Simulation summary

amorphous In-Ga-Zn-O (In:Ga:Zn = 3:1:2), Ga atom (bonded to 5 O; to 4 O without the defect; 3.25 Å from the defect) at an O vacancy holding one H (charge -1; as H on metal; the missing O was bonded to 2 In and 2 Zn; nearest metals In at 1.3 Å, In at 1.7 Å, In at 2.8 Å, Zn at 3.8 Å and Ga at 3.8 Å)
functional: r²SCAN
remark: not checked against measurements; a learned potential made the glass; metals trap two of the electrons, and in HSE06 such forms are almost never as stable as charge +1; without the cell's charged background, about 0.2 eV higher per unit of positive charge; with the core hole its sign may differ
initial-state gallium 1s core-electron binding energy minus its mean value in the film without defects: -0.03 eV
Ga 1s binding energy shift in the initial-state approximation, relative to the same atom without the defect: -0.24 eV

Ge(111), with one H on each top Ge atom, 1.25 nm² cell
functional: HSE06//r2SCAN+rVV10
slab VBM vs. vacuum: -4.70 eV
conduction band minimum of the slab relative to vacuum: -3.52 eV

(Ca, Ti) co-doped layered hexagonal GaN with 16.7% Ca and 16.7% Ti on the cation sites, layers held flat, unstressed, disorder represented by a single Ga₃₂Ca₈Ti₈N₄₈ quasirandom cell
functional: r²SCAN
remark: not checked against measurements
energy above the wurtzite phase: 281.4 meV per formula unit

gas-phase dissociation NiMe2⁻ → NiMe + CH3⁻
functional: ωB97M-V//ωB97X-D3(BJ)
remark: not checked against measurements
D(0 K): 3.37 eV

layer of C adatoms on NiSi(010) with Ni/Si termination (lattice constants b < a < c), A = 1.16 nm²
functional: optB88-vdW//rev-vdW-DF2
remark: not checked against measurements; the surface itself rearranges
mean formation energy per adsorbate at 8.7 per nm², against CH₄(g) and H₂(g): 2.28 eV
mean formation energy per adsorbate at 10.4 per nm², against CH₄(g) and H₂(g): 2.36 eV
mean formation energy per adsorbate at 11.3 per nm², against CH₄(g) and H₂(g): 2.43 eV

H-precovered 4H-SiC(0001) surface with bilayer steps, bare only where the reaction needs open sites, reaction C2H2(g) → C2H2* (addition to dangling bonds; one C atom bonds to each site) at two neighbouring atoms of a step's edge (bare C and bare C), surface supercell of 2.62 nm²
functional: r2SCAN+rVV10
zero-point energy correction to the activation energy from the adsorbed state: -0.01 eV
ZPE contribution to the saddle-point energy relative to the separated reactants: 0.01 eV
ZPE(adsorbed state before reaction) − ZPE(separated reactants): 0.02 eV
ZPE correction to the reaction energy, separated reactants → product: 0.21 eV

gas-phase EI fragmentation CrO₂Cl + e⁻ → [CrOCl]⁺ + O + 2e⁻
functional: CCSD(T)//ωB97X-D3(BJ)
remark: not checked against measurements; some of this molecule's thresholds have a large triples correction; spin-contaminated; a ground state's spin is unsure
reaction threshold energy from thermochemistry at 0 K: 13.93 eV

monoclinic hafnium oxide in P2₁/c, hafnium-site osmium, overall spin moment 1 μB when the defect charge is -1, 0 μB when it is -2
functional: HISS
remark: such values missed their lab check
vertical emission energy for radiative electron capture at charge state -1: 0.16 eV
vertical photoionization energy for electron emission from charge state -2: 2.36 eV

gaseous RuI(CO), name: carbonyliodoruthenium
functional: ωB97M-V//ωB97X-D3(BJ)
remark: not checked against measurements; a ground state's spin is unsure
vertical ionisation energy (VIE): 8.48 eV
adiabatic ionization potential: 8.10 eV
EA (adiabatic): 2.58 eV

system of two uncharged Ar atoms in free space, lowest-energy electronic state found
functional: scalar-relativistic r2SCAN
energy of the second-lowest electron configuration found relative to the lowest at r = 0.15 Å: 0.59 eV
energy of the second-lowest electron configuration found relative to the lowest at r = 0.25 Å: 0.55 eV
energy of the second-lowest electron configuration found relative to the lowest at r = 0.3 Å: 0.40 eV
energy of the second-lowest electron configuration found relative to the lowest at r = 0.35 Å: 0.14 eV
energy of the second-lowest electron configuration found relative to the lowest at r = 0.4 Å: 0.84 eV
energy of the second-lowest electron configuration found relative to the lowest at r = 0.7 Å: 0.08 eV

monoclinic β polymorph of Ga₂O₃ (C2/m) with O-site Cl doping (site fraction 5.56%, dopant density 3.2×10²¹/cm³), periodic array of neutral dopants, site beside 3 Ga (1 of them tetrahedral), at the undoped r2SCAN lattice, no spin-orbit coupling
functional: LAK on r2SCAN geometries
remark: the same calculation in HSE06 missed its lab check
calculated ΔE_g (undoped host, same electron density, jellium background): -0.023 eV
blue shift of the absorption edge of the undoped host at the same electron concentration in jellium: 1.880 eV
m*_opt (undoped host + jellium, same electron concentration): 0.585 m_0
unscreened ω_p of the jellium-compensated pristine host at equal electron concentration: 2.73 eV

free pair of neutral hydrogen and osmium atoms, lowest-energy electronic state found
functional: scalar-relativistic r2SCAN
HOMO eigenvalue at an interatomic distance of 0.7 Å: -5.55 eV
HOMO eigenvalue at an interatomic distance of 0.8 Å: -4.39 eV
HOMO eigenvalue at an interatomic distance of 0.9 Å: -4.36 eV
HOMO eigenvalue at an interatomic distance of 1 Å: -4.34 eV
HOMO eigenvalue at an interatomic distance of 1.1 Å: -4.32 eV
HOMO eigenvalue at an interatomic distance of 1.2 Å: -4.96 eV

Si–Si bond-breaking reaction between water and SiH₂(OH)-Si(GeH₃)₃ (a cluster representing SiGe) under aqueous conditions, 3 additional explicit water molecules, pure water, direct pathway without an adduct
functional: ωB97M-V/SMD//B3LYP-D4
remark: this method missed its lab check
gas-phase electronic contribution to the activation free energy at 25 °C: 57.6 kJ mol⁻¹
continuum solvation contribution to ΔG‡ at 25 °C: -25.5 kJ mol⁻¹
ZPE contribution to ΔG‡ at 25 °C: 5.1 kJ mol⁻¹
thermal enthalpy component of the free energy barrier at 25 °C: -4.7 kJ mol⁻¹
entropy correction (-TΔS) to the Gibbs activation energy at 25 °C: 56.7 kJ mol⁻¹

gaseous phosphorus trichloride (PCl3), Cl atom (bonded to P; one of 3 alike), gas phase, single molecule
functional: r2SCAN on r2SCAN+rVV10 geometries
ground-state partial charge on Cl from Bader analysis: -0.53 e
net Bader charge of the core-ionized chlorine atom, core-hole charge included: 0.12 e

an O vacancy near the interface of amorphous Al2O3 on amorphous SiO2, 5.2 Å into the amorphous Al2O3 from interface 1, at a site bonded to 4 Al
functional: HISS
remark: one site in one model; a nearby site is lower; a lower state of another sort isn't counted; includes a wider rearrangement of the stack; not converged with the cell's size; a lower structure may be missing; the same calculation in HSE06 missed its lab check
disproportionation energy U_eff for 2 D^q → D^(q+1) + D^(q−1), q = +1: -1.01 eV

indium gallium oxide (amorphous, 1 In per 5 Ga), O vacancy holding one H (charge 0; as H on metal; the missing O was bonded to 1 In and 2 Ga; nearest metals Ga at 1.8 Å, In at 2.1 Å, Ga at 2.7 Å, Ga at 3.5 Å and Ga at 3.6 Å)
functional: HSE06
remark: not checked against measurements; a learned potential made the glass; it may ionize in a larger cell
E_q − ½(E_(q−1) + E_(q+1)) (> 0: charge state q never stable): 0.44 eV

OH-terminated amorphous TiO₂ (4.1 OH nm⁻²), H2O adsorbed on a full inhibitor layer of aniline (bound by aniline + OH* → C6H6N* + H2O; 2.7 per nm²), supercell area of 1.46 nm²
functional: rev-vdW-DF2//r2SCAN+rVV10
remark: r2SCAN+rVV10 missed its lab check on layers' densities and losses; one patch of a glass that a learned potential made
ΔE_ads for the molecularly adsorbed state (negative = stable): -0.57 eV

substitutional N on the O site in amorphous Ga-Zn-O (Ga:Zn = 1:1), on O site, pre-defect bond distances to Ga/Zn/Zn = 1.79/1.90/1.95 Å, E_C − E_F = 0, w.r.t. ½N₂ and ½O₂
functional: HISS
remark: a learned potential made the glass; not checked against measurements, and a related check on crystals missed; one site in one model; includes a lasting rearrangement of the glass
ΔE_f (charge +1): 6.53 eV

free pair of neutral iron and osmium atoms, zero of energy at infinitely separated atoms, lowest electronic state obtained
functional: scalar-relativistic Hartree-Fock
remark: not checked against measurements
pair interaction energy at an interatomic distance of 0.7 Å: 712.0 eV
pair interaction energy at an interatomic distance of 0.8 Å: 398.7 eV
pair interaction energy at an interatomic distance of 0.9 Å: 231.7 eV

surface reaction CH₃I_ads → CH₃_ads + I_ads on single-crystal Mo(110)
functional: optB88-vdW//rev-vdW-DF2
remark: not checked against measurements
reaction energy relative to isolated adsorbed species, without coadsorbate interactions: -2.17 eV

Pca2₁ HfO₂ with 6.25% La on cation sites and 3.12% F on anion sites, unstressed, disorder represented by a single Hf₃₀La₂O₆₂F₂ quasirandom cell
functional: r2SCAN+rVV10
ECN of La: 6.9
average bond length of La: 2.366 Å
ECN of Hf: 6.7
average bond length of Hf: 2.133 Å
ECN of O: 3.4
average bond length of O: 2.138 Å

hexagonal indium nitride, iron interstitial
functional: r²SCAN
Bader charge on Fe for defect charge state q = +3: 1.22 e
Bader charge on Fe for defect charge state q = +2: 0.96 e

amorphous In-Ga oxide (In:Ga = 3:1), O vacancy (charge +1; the missing O was bonded to 3 In and 1 Ga; nearest metals Ga at 1.8 Å, In at 2.3 Å, In at 2.4 Å, In at 3.2 Å and In at 3.7 Å)
functional: LAK on r2SCAN geometries
remark: not checked against measurements; a learned potential made the glass; it may ionize in a larger cell; this form is never the stable one in HSE06
root-mean-square width of the entire electron spin resonance spectrum arising from indium, gallium and hydrogen hyperfine interactions: 71.4 mT
second-moment width √M_2 of the full In, Ga and H ESR hyperfine envelope omitting the nucleus with the largest share of M_2: 34.0 mT
normalized participation ratio of the spin density (~180-atom cell): 0.050

fluorinated β-Ga2O3(010), with 2.9 terminal F and 8.7 bridging F per nm²
functional: HSE06 ΔSCF on r2SCAN+rVV10 geometries
remark: its lab check passed, but had no case like this; the surface is metastable, as it has a lower form; its calibration, in a metal, may not carry over
Ga 2p3/2 core-level binding energy of an interior atom about 5 Å below the surface (relative to vacuum, calibrated against one experimental peak): 1124.79 eV

Cl in place of one Rh atom in the top plane of the stepped Rh(211) surface, Cl relaxes off the site
functional: RPBE on rescaled rev-vdW-DF2 geometries
remark: the same calculation in rev-vdW-DF2 missed its lab check on pure metals
E_f(Cl_Rh) vs. HCl(g) − 0.5 H₂(g) and solid Rh: -0.75 eV
impurity segregation energy, E(this site) − E(same site type 4.5 Å deep): -4.72 eV

perovskite-phase BaTiO₃, (001) thin film, -3% in-plane biaxial strain, P4mm, pseudocubic setting with a ≤ b, single domain, clamped cell, 0 K
functional: LDA
remark: the same calculation in r2SCAN+rVV10 missed its lab check; the cell is polar, so this may be a frozen ferroelectric's response
average static dielectric constant: 52.2
static dielectric constant ε_s normal to the film plane: 22.1
static dielectric tensor component ε_aa: 67.3
static κ along the b axis: 67.3
total (ionic + electronic) dielectric constant in the c direction: 22.1

Ru(0001) surface with a 1/4 ML p(2×2) oxygen adlayer in hcp hollow sites, C atom (bonded to H and 2 N; C-N 1.32 to 1.33 Å) of intact adsorbed 1,2,4-triazole, surface coverage 0.99 nm⁻²
functional: r2SCAN+rVV10
bond distance R(C–H): 1.08 Å
height along the surface normal, measured from the adsorbate-free slab's topmost heavy atom: 3.1 Å

cerium-doped HfO₂, orthorhombic, space group Pbcn (No. 60), 6.25% cation-site doping, unstressed, disorder represented by a single Hf₃₀Ce₂O₆₄ quasirandom cell
functional: r²SCAN
remark: not checked against measurements
energy difference from the polar Pca2_1 phase, E − E(Pca2_1): 22.8 meV per formula unit

cubic rocksalt (B1) Zn₀.₆₇Mg₀.₃₃O doped with titanium on 2.08% of the cation sites, charge-balanced by vacancies on 2.08% of the cation sites, unstressed, disorder represented by a single Zn₃₀Mg₁₆TiO₄₈ quasirandom cell
functional: HSE06 on r2SCAN+rVV10 geometries
remark: this method missed its lab check
calculated VBM–CBM gap (counting any defect levels): 3.55 eV

indium zinc oxide (amorphous, 1 In per 1 Zn), In atom (bonded to 5 O; 2.62 Å from the defect) at interstitial H (charge +1; as a hydroxyl; nearest metals Zn at 2.4 Å, In at 2.5 Å, Zn at 2.6 Å, In at 2.6 Å and In at 2.7 Å)
functional: r²SCAN
remark: not checked against measurements; a learned potential made the glass; without the cell's charged background, about 0.2 eV higher per unit of positive charge; with the core hole its sign may differ
initial-state indium 1s core-electron binding energy minus its mean value in the film without defects: -0.29 eV
In 1s binding energy shift in the initial-state approximation, relative to the same atom without the defect: -0.04 eV

*H₂O → *OH + *H on theta-CuAl₂(001) (Al-terminated)
functional: harmonic transition-state theory on RPBE//rev-vdW-DF2
log10(k_1/s⁻¹), forward step, T = 200 °C: 10.1
log10(k_1/s⁻¹), forward step, T = 300 °C: 10.6
log10(k_1/s⁻¹), forward step, T = 400 °C: 10.9
log10 of the site-normalized backward rate constant in s⁻¹ at unit coverages, 300 °C: 2.6
log10 of the probability of reaction per surface impingement from the gas at 300 °C: -2.8

atomic N adsorbed on bare α-quartz SiO2(0001), closed by siloxane bridges, coverage of 0.70 nm⁻²
functional: ωB97M-V//r2SCAN+rVV10
remark: not checked against measurements; at best metastable, as a reacted form is lower in r2SCAN+rVV10
adsorption energy (negative if bound): -0.06 eV
energy of adsorption from half an isolated N₂ molecule: 4.95 eV